Computed values

clean ruthenium (0001) surface, inhibitor layer of ethanol (bound by EtOH → C2H5O* + ½ H2), simulation cell cross-section 1.57 nm² / RPBE//r2SCAN+rVV10 (remark: r2SCAN+rVV10 missed its lab check on layers' densities and losses) / differential reaction energy per molecule between coverages of 4.4 and 5.1 nm⁻²: 0.95 eV / differential reaction energy per molecule between coverages of 5.1 and 5.7 nm⁻²: 1.08 eV / differential reaction energy per molecule between coverages of 5.7 and 6.3 nm⁻²: 1.39 eV
clean AlN(10-10) surface, ordered monolayer of the thiol C18H38S (R-SH → RS* + H*, R = octadecyl, H* on a surface anion) / BEEF-vdW on rev-vdW-DF2 geometries (remark: not checked against measurements; a small difference, which magnifies errors) / differential reaction energy per molecule from 2.59 to 3.24 molecules/nm² (negative = favorable): -4.5 eV / differential reaction energy per molecule from 3.24 to 4.32 molecules/nm² (negative = favorable): -3.3 eV
bare W(110) substrate, ordered monolayer of the carboxylic acid C7H6O2 (R-COOH → RCOO* + ½ H2, R = phenyl) / BEEF-vdW on rev-vdW-DF2 geometries (remark: not checked against measurements; a small difference, which magnifies errors) / differential reaction energy per molecule from 4.04 to 4.72 molecules/nm² (negative = favorable): -1.8 eV
bare monoclinic HfO<sub>2</sub>(-111) substrate, ordered monolayer of the thiol C6HF5S (R-SH → RS* + H*, R = pentafluorophenyl, H* on a surface anion) / rev-vdW-DF2 (remark: not checked against measurements; a small difference, which magnifies errors) / differential reaction energy per molecule from 2.29 to 3.44 molecules/nm² (negative = favorable): -0.6 eV
bare Cu(111) substrate, ordered monolayer of the phosphonic acid C11H25O3P (R-PO(OH)2 → RPO3H* + ½ H2, R = undecyl) / BEEF-vdW on rev-vdW-DF2 geometries (remark: not checked against measurements; a small difference, which magnifies errors) / differential reaction energy per molecule from 3.64 to 4.55 molecules/nm² (negative = favorable): -1.4 eV / differential reaction energy per molecule from 4.55 to 5.21 molecules/nm² (negative = favorable): -0.5 eV
clean molybdenum (110) surface, inhibitor layer of tris(dimethylamino)(methyl)silane (bound by SiMe(NMe2)3 → SiC5H15N2* + C2H6N*), simulation cell cross-section 1.54 nm² / rev-vdW-DF2//r2SCAN+rVV10 (remark: r2SCAN+rVV10 missed its lab check on layers' densities and losses) / differential reaction energy per molecule between coverages of 0 and 0.7 nm⁻²: -3.41 eV / differential reaction energy per molecule between coverages of 0.7 and 1.3 nm⁻²: -2.71 eV / differential reaction energy per molecule between coverages of 1.3 and 2 nm⁻²: 2.81 eV
bare Ta(110) substrate, ordered monolayer of the carboxylic acid C9H18O2 (R-COOH → RCOO* + ½ H2, R = octyl) / BEEF-vdW on rev-vdW-DF2 geometries (remark: not checked against measurements; a small difference, which magnifies errors; at one density or more, a carboxylate has bent over, and binds through its carbon too) / differential reaction energy per molecule from 3.72 to 4.35 molecules/nm² (negative = favorable): -2.4 eV / differential reaction energy per molecule from 4.35 to 5.21 molecules/nm² (negative = favorable): 0.1 eV
bare monoclinic WO3(001), ordered monolayer of the sulfonic acid C10H5F17O3S (R-SO3H → RSO3* + H*, R = 1H,1H,2H,2H-perfluorodecyl, H* on a surface anion) / optB88-vdW on rev-vdW-DF2 geometries (remark: not checked against measurements; a small difference, which magnifies errors; at one density or more, protons moved, so the layer isn't quite the equation's product) / differential reaction energy per molecule from 1.84 to 3.69 molecules/nm² (negative = favorable): -2.9 eV
clean (101) facet of anatase-phase TiO<sub>2</sub>, ordered monolayer of the carboxylic acid C3H6O2 (R-COOH → RCOO* + H*, R = ethyl, H* on a surface anion) / BEEF-vdW on rev-vdW-DF2 geometries (remark: not checked against measurements; a small difference, which magnifies errors) / differential reaction energy per molecule from 2.58 to 3.45 molecules/nm² (negative = favorable): -1.2 eV
clean TiN(100), inhibitor layer of imidazole (bound by imidazole → C3H3N2* + ½ H2), simulation cell cross-section 1.78 nm² / r2SCAN+rVV10 (remark: this method missed its lab check on layers' densities and losses) / differential reaction energy per molecule between coverages of 3.9 and 4.5 nm⁻²: -0.14 eV
OH-terminated amorphous Al<sub>2</sub>O<sub>3</sub> (7.2 OH nm⁻²), inhibitor layer of benzoic acid (bound by PhCOOH + OH* → C7H5O2* + H2O), simulation cell cross-section 1.11 nm² / optB88-vdW//r2SCAN+rVV10 (remark: r2SCAN+rVV10 missed its lab check on layers' densities and losses; one patch of a glass that a learned potential made; the slab has a lower form) / differential reaction energy per molecule between coverages of 0 and 0.9 nm⁻²: -0.89 eV / differential reaction energy per molecule between coverages of 0.9 and 1.8 nm⁻²: -1.16 eV / differential reaction energy per molecule between coverages of 1.8 and 2.7 nm⁻²: -0.60 eV / differential reaction energy per molecule between coverages of 2.7 and 3.6 nm⁻²: -0.55 eV / differential reaction energy per molecule between coverages of 3.6 and 4.5 nm⁻²: -0.69 eV / differential reaction energy per molecule between coverages of 4.5 and 5.4 nm⁻²: 0.88 eV
SiOCH, modeled as methylated amorphous SiO<sub>2</sub> with 2.8 Si-CH<sub>3</sub> and 1.4 OH per nm², inhibitor layer of trimethoxy(phenyl)silane (bound by SiPh(OMe)3 + H* → SiC8H11O2* + CH4O), simulation cell cross-section 1.45 nm² / rev-vdW-DF2//r2SCAN+rVV10 (remark: r2SCAN+rVV10 missed its lab check on layers' densities and losses; another form might fill its gaps; one patch of a glass that a learned potential made; the slab may have a lower form; this layer may not form) / differential reaction energy per molecule between coverages of 0 and 0.7 nm⁻²: -0.67 eV / differential reaction energy per molecule between coverages of 0.7 and 1.4 nm⁻²: 0.50 eV